PtAgCu2 (space group R-3m), +1.6% uniaxial strain along [0001] by EAM (force field) => energy relative to the unstrained cell 1.866 meV/atom, uniaxial stress, positive in tension 2.697 GPa
ordered Si0.5Ge0.5 (space group #51), ε_biax = +2.4% in the (100) plane by Tersoff (force field) => energy relative to the unstrained cell 13.53 meV/atom, mean in-plane stress, positive in tension 4.091 GPa
Co3Fe5 (space group #65), ε_biax = -0.75% in the (001) plane by SevenNet-0 (machine-learned potential) (remark: doubtful: it relaxed to a cell whose proportions differ from the given one's by over 8%) => energy relative to the unstrained cell 0.788 meV/atom, mean in-plane stress, positive in tension -1.473 GPa
SiO2 (space group #46), ε_biax = -2.4% in the (001) plane by Tersoff (force field) => energy relative to the unstrained cell 8.583 meV/atom, mean in-plane stress, positive in tension -3.053 GPa
CdInAlO4 (space group R3m), -1.6% biaxial strain in the (11-20) plane by MACE-MPA-0+D3(BJ) (machine-learned potential) => energy relative to the unstrained cell 4.675 meV/atom, mean in-plane stress, positive in tension -3.734 GPa
NiPdSi2 (space group #31), ε_biax = -2.4% in the (010) plane by PET-OMAD-S (machine-learned potential) => energy relative to the unstrained cell 9.956 meV/atom, mean in-plane stress, positive in tension -5.129 GPa
Cd3SSe2 (space group #146), ε_biax = +1% in the (0001) plane by PET-OMAD-S (machine-learned potential) => energy relative to the unstrained cell 1.441 meV/atom, mean in-plane stress, positive in tension 0.838 GPa
cubic GaSb, [001] axis strained uniaxially by +1.6% by PBEsol => energy relative to the unstrained cell 1.192 meV/atom, uniaxial stress, positive in tension 0.904 GPa
orthorhombic GeSe, ε_biax = +1% in the (100) plane by rVV10 => energy relative to the unstrained cell 1.313 meV/atom, mean in-plane stress, positive in tension 0.811 GPa
WSnO5 (space group #31), [001] axis strained uniaxially by -2.4% by PET-OMat-S (machine-learned potential) (remark: doubtful) => energy relative to the unstrained cell 4.179 meV/atom, uniaxial stress, positive in tension -3.847 GPa
LaLuO3 (space group P3m1), -0.8% biaxial strain in the (0001) plane by SevenNet-0 (machine-learned potential) => energy relative to the unstrained cell 1.537 meV/atom, mean in-plane stress, positive in tension -2.109 GPa
PdNi3In2 (space group P-6m2), -1.5% biaxial strain in the (0001) plane by PET-OMat-S (machine-learned potential) => energy relative to the unstrained cell 6.089 meV/atom, mean in-plane stress, positive in tension -4.048 GPa
Li2O (space group #225), ε_biax = +2% in the (111) plane by LAK => energy relative to the unstrained cell 1.870 meV/atom, mean in-plane stress, positive in tension 3.154 GPa
cubic CdS (space group #216), ε_biax = -1.5% in the (110) plane by PBEsol => energy relative to the unstrained cell 3.461 meV/atom, mean in-plane stress, positive in tension -1.321 GPa
trigonal SbI3, ε_biax = +1% in the (0001) plane by PET-OMat-S+D3(BJ) (machine-learned potential) => energy relative to the unstrained cell 0.717 meV/atom, mean in-plane stress, positive in tension 0.261 GPa
ordered Ge0.25Si0.75 (space group #26), +2.25% shear, axes [001] and [100] by GFN1-xTB (tight binding) => energy relative to the unstrained cell 1.156 meV/atom, shear stress 0.718 GPa
NbW3S2Se6 (space group Cm), +0.8% biaxial strain in the (001) plane by GFN1-xTB (tight binding) => energy relative to the unstrained cell 0.947 meV/atom, mean in-plane stress, positive in tension 0.957 GPa
Hg4K3CsSb4 (space group #10), [100] axis strained uniaxially by +3% by PET-OMat-S (machine-learned potential) => energy relative to the unstrained cell 4.993 meV/atom, uniaxial stress, positive in tension 1.392 GPa
rhombohedral TaBiBa2O6, ε_biax = +1.5% in the (10-10) plane by CHGNet 0.3.0 (machine-learned potential) => energy relative to the unstrained cell 1.203 meV/atom, mean in-plane stress, positive in tension 1.570 GPa
Hf2InSc2N5 (space group #166), [11-20] axis strained uniaxially by +2% by MACE-MPA-0 (machine-learned potential) => energy relative to the unstrained cell 4.832 meV/atom, uniaxial stress, positive in tension 5.652 GPa
In3AlSc2Y2N8 (space group #3), [001] axis strained uniaxially by +1.5% by CHGNet 0.3.0 (machine-learned potential) => energy relative to the unstrained cell 1.348 meV/atom, uniaxial stress, positive in tension 2.203 GPa
Mo3NbN4 (space group #187), ε_biax = +1% in the (10-10) plane by PET-OMat-S (machine-learned potential) => energy relative to the unstrained cell 4.613 meV/atom, mean in-plane stress, positive in tension 6.964 GPa
MnCoC2O6 (space group R-3), -1.5% biaxial strain in the (0001) plane by PET-OMat-S (machine-learned potential) => energy relative to the unstrained cell 3.474 meV/atom, mean in-plane stress, positive in tension -3.732 GPa
ordered ZnS0.75Se0.25 (space group #156), +2.4% shear, axes [0001] and [1-100] by Stillinger-Weber (force field) => energy relative to the unstrained cell 1.037 meV/atom, shear stress 0.699 GPa
Sn3HfSe8 (space group #164), ε_biax = -3.6% in the (0001) plane by PET-OMat-S+D3(BJ) (machine-learned potential) => energy relative to the unstrained cell 27.99 meV/atom, mean in-plane stress, positive in tension -5.056 GPa
BN, sheet, -1.5% biaxial strain in its plane by PBEsol => energy relative to the unstrained cell 14.52 meV/atom, mean in-plane stress, positive in tension -5.808 N/m
NiCo3Si4 (space group #146), [1-100] axis strained uniaxially by -3% by SevenNet-0 (machine-learned potential) => energy relative to the unstrained cell 7.001 meV/atom, uniaxial stress, positive in tension -6.876 GPa
GeSi5 (space group #6), +1.2% shear, axes [010] and [001] by Tersoff (force field) => energy relative to the unstrained cell 0.434 meV/atom, shear stress 0.569 GPa
Zn5S2Se2Te (space group #160), ε_biax = +0.8% in the (0001) plane by PBEsol => energy relative to the unstrained cell 0.936 meV/atom, mean in-plane stress, positive in tension 1.000 GPa
Sn2GeSiO8 (space group #47), [100] axis strained uniaxially by +0.8% by MACE-MPA-0 (machine-learned potential) => energy relative to the unstrained cell 0.633 meV/atom, uniaxial stress, positive in tension 2.326 GPa
Ti3MoSi3Ge (space group Pm), +1% biaxial strain in the (001) plane by PET-MAD-S 1.6 (machine-learned potential) => energy relative to the unstrained cell 1.844 meV/atom, mean in-plane stress, positive in tension 1.921 GPa
α′-InAg3 (space group #221), ε_biax = +1.6% in the (111) plane by r²SCAN+D4 (remark: doubtful) => energy relative to the unstrained cell 2.275 meV/atom